SrCaCoMoO6 [I-4]
functional: HSE
largest local spin magnetic moment μ_spin: 2.697 μ_B